First-principles data

trigonal Mg2PCl [P3m1] / PBE / ΔHf -1.08 eV per atom